AM05 predicts that BaSrTi2O6 (BST50) (Cm, monoclinic) has a formation energy per atom of -3.3 eV per atom. PET-OMAD-S (machine-learned potential) predicts that the rubidium scandium hydride RbScH4 (I-4m2, tetragonal) has a formation energy per atom of -0.2 eV per atom. PBEsol gives LaSb5O12 (R-3m) a formation energy per atom of -1.7 eV per atom. PBE predicts that Mg4 P8 Si1 Sn3 (P3m1, trigonal) has a formation energy per atom of -0.3 eV per atom. RPBE predicts that the hafnium tin oxide Hf2Sn3O10 (R-3m, rhombohedral) has a formation energy per atom of -2.0 eV per atom. LDA predicts that VPtNi (Imm2) has a formation energy per atom of -0.5 eV per atom. revPBE gives the zirconium titanium platinum silicide ZrTi2PtSi4 (Pm, monoclinic) a formation energy per atom of -0.6 eV per atom. PET-OMAD-S (machine-learned potential) gives Ag5CdAl2 intermetallic (Pmm2, orthorhombic) a formation energy per atom of -0.1 eV per atom. PBEsol predicts that B4PSb3 (Cm) has a formation energy per atom of 0.3 eV per atom. PET-OMAD-S (machine-learned potential) gives SnZnTe2 (Pmn21) (remark: doubtful: it includes the strain energy of another functional's geometry) a formation energy per atom of -0.2 eV per atom. vdW-DF-cx predicts that Ge1 Si3 Ta1 V3 (Pm, monoclinic) (remark: doubtful: the cells may differ in a second way, such as a distortion that only some of them made, so their differences needn't come from the stated change) has a formation energy per atom of -0.3 eV per atom. PBEsol gives a 2D form of Sb1 Sc1 Te3 a formation energy per atom of -0.6 eV per atom. LDA predicts that S3 Se1 Sn2 Zn2 (Pm, monoclinic) (remark: doubtful: it includes the strain energy of another functional's geometry) has a formation energy per atom of -0.5 eV per atom. PBE predicts that tetragonal SZO has a formation energy per atom of -3.3 eV per atom. In the lab, SrZrO3 (Pnma) shows a formation enthalpy of -1767.3 kJ/mol (298 K). BLYP gives HfTaNbTiO8 (Cmm2) (remark: doubtful: it includes the strain energy of another functional's geometry) a formation energy per atom of -3.1 eV per atom. LDA predicts that the magnesium lead zinc telluride MgPb3Zn2Te6 (P3m1, trigonal) (remark: doubtful: it includes the strain energy of another functional's geometry) has a formation energy per atom of -0.3 eV per atom.